Computed values

Within r2SCAN, tetragonal Sc2Ti2CBi2 (No. 139) is found to have an a of 4.271 Å, a cell length c of 15.05 Å, a mass per unit volume of 7.445 g/cc, a ⟨dNN⟩ of 2.434 Å and a minimum atomic pair distance r_min of 2.136 Å.

tetragonal SrPt2GaAl (No. 119) was studied in r²SCAN+SOC (remark: doubtful: it includes the strain energy of another functional's geometry), where its formation enthalpy equals -0.96 eV atom⁻¹.

A slab cut parallel to the (110) plane of RbScO2 (about 10 Å thick (on the ordered crystal's own axes)) was studied in SCAN+rVV10, where its electron affinity (EA) equals 1.34 eV.

Within LDA, a (100) film of KLiS (about 13 Å thick, with Cs for the outermost K) is found to have an ionization potential of 3.43 eV.